Computed values

As<sub>3</sub>BiSe<sub>2</sub>Te<sub>4</sub>, 2D form, lattice fixed to that of BiSb<sub>3</sub>Se<sub>2</sub>Te<sub>4</sub> by HSE06 hybrid DFT (remark: doubtful) => VBM depth below vacuum 5.70 eV
chromium iron bromide CrFeBr<sub>6</sub>, 2D form by revPBE (remark: not the ground state) => VBM depth below vacuum 6.25 eV
Bi<sub>2</sub>BrCl<sub>4</sub>I, 2D form, +0.5% in-plane biaxial strain by HSE06@PBE (remark: doubtful) => VBM depth below vacuum 7.83 eV
S<sub>3</sub>SeW<sub>2</sub>, 2D form by DFT-LDA (remark: doubtful) => VBM depth below vacuum 5.63 eV
InSbSeTe<sub>2</sub>, 2D form by GGA-PBE (remark: doubtful) => VBM depth below vacuum 4.91 eV
MoSeTe, 2D form, +2.4% in-plane biaxial strain by r2SCAN meta-GGA (remark: doubtful) => VBM depth below vacuum 5.65 eV
molybdenum tungsten telluride MoWTe<sub>4</sub>, 2D form by DFT-LDA => VBM depth below vacuum 5.00 eV
SSeZr, 2D form, +1% in-plane biaxial strain by optB86b-vdW (remark: doubtful) => VBM depth below vacuum 6.06 eV